Computed values

According to MACE-MPA-0 (machine-learned potential), La4NiPt3Si4 (C2) (at 1 GPa) has an atomic volume of 21.8 Å^3/atom. At the PET-MAD-S 1.6+D3(BJ) (machine-learned potential) level, Be2Zn3CdSeS3Te2 (P1) shows a bulk elastic modulus of 65 GPa. According to r2SCAN, BaZnO2 (Cmcm) has a formation energy of -2.29 eV/atom. At the PBEsol level, NaSr2InI2Br4 (P1) (at 1 GPa) shows a wavenumber of the lowest-lying optical phonon at the Brillouin zone centre (negative if imaginary) of 28.67 cm⁻¹, a relative permittivity ε_r (electronic contribution, averaged over directions) of 3.734 and a direction-averaged n(0) of 1.932. According to PET-OMAD-S (machine-learned potential), Ti2AuAgAl2 (P-6m2) has a second-order elastic constant C44 of 43.70 GPa, a Poisson's ratio from the Hill-averaged bulk and shear moduli of 0.310, a polycrystalline longitudinal sound velocity of 5.004 km/s, a transverse sound velocity v_t of the polycrystalline aggregate of 2.624 km/s and an elastic Debye temperature θ_D of 346.8 K. According to PBEsol, CaCuSi2 (P63/mmc) (remark: doubtful: the k-mesh, or the interpolation on it, may be too coarse) has a DOS within ~0.2 eV of E_F of 0.301 states/eV per atom. At the BLYP level, rhombohedral perovskite LaNiO3 shows a DOS within ~0.4 eV of E_F of 0.360 states/eV per atom, a spin polarisation in the vicinity of the Fermi level of -12.87 % and a maximum site-projected spin moment of 0.253 μ_B. At the r2SCAN+rVV10 level, ZrV2S4Se2 (P-3m1) (-1.5% biaxial strain in the (0001) plane) shows an atomic volume of 20.0 Å^3/atom. At the PBEsol level, InGa5As3Sb3 (P3m1) shows an atomic volume of 26.5 Å^3/atom. According to TM, In2Al2PSb3 (Pmm2) has an electron effective mass of 0.15 mₑ. At the HSE06 level, TiAl3 (Pmmm) shows a DOS within ~0.2 eV of E_F of 0.359 states/eV per atom. According to LDA, Ag2AuIn (P4/mmm) (remark: without LO-TO splitting) has a highest optical phonon frequency at Γ of 161 cm⁻¹. According to r2SCAN+SOC, La2RhSe (P4/mmm) has an atomic volume of 27.4 Å^3/atom. At the PBEsol level, Hf4InAl (P-6m2) (on the lattice of Sc4InAl) shows a DOS within ~0.2 eV of E_F of 0.979 states/eV per atom, a direction-averaged Drude plasma frequency of 3.434 eV, an ab-plane unscreened plasma frequency of 3.187 eV, a bare c-axis plasma frequency ω_p,c of 3.881 eV, an orientation-averaged ρλ product of 14.32 10⁻¹⁶ Ω m² and a basal-plane ρλ of 16.11 10⁻¹⁶ Ω m². According to PBEsol, FrAu3S2 (P-3m1) has a calculated lowest direct bandgap of 2.030 eV. At the PBEsol level, SnSi4C5 (I-4m2) shows an atomic volume of 11.3 Å^3/atom. At the r2SCAN+SOC level, AlB2-type BaGa2 shows an atomic volume of 28.8 Å^3/atom. At the r2SCAN level, NiCo3Si4 (R3) shows a formation energy of -0.49 eV/atom. At the r2SCAN+D3(BJ)-ATM level, Mg2Cd4S3Se3 (P3m1) (-1% biaxial strain in the (0001) plane) shows a relative permittivity ε_r (electronic contribution, averaged over directions) of 5.175 and a direction-averaged n(0) of 2.275. At the HSE06 level, MgLaCd2 (R-3m) (on the lattice of MgLaAg2) shows a calculated band gap of 0.00 eV. According to N12, MgAl2GeN4 (I-42m) (remark: doubtful) has a harmonic average of the effective mass of holes over crystal directions of 0.757 mₑ. At the MACE-MPA-0 (machine-learned potential) level, WNi2 (P6/mmm) shows a formation energy of -0.04 eV/atom. According to HSE06, HfNbRuZn (I4/mmm) has an atomic volume of 16.6 Å^3/atom. According to PET-OMat-S+D3(BJ) (machine-learned potential), InGa2AlSb4 (I-4) has an atomic volume of 30.3 Å^3/atom.